Calculated properties

The band of the antisymmetric deformation of CH3 bonded to Si (2 modes per cell) at the reacting site after the step SiH3CH3(g) → SiH2CH3* + H* (at the two atoms of one dimer (bare Ge and bare Ge)) on Si(001)-(2×1) surface terminated with hydrogen except at the reaction site (2.4 nm² cell) was studied in PBEsol (remark: not checked against measurements; the product may have lower forms), where its absolute IR intensity A per cell (E-field perpendicular to the surface) equals 5.5 km/mol.